{"compound": "yttrium gallium aluminum nitride (YGa₂AlN₄)", "space_group": "P4̄2m", "method": "HSE06@PBE", "computed E_g^dir [eV]": 3.401}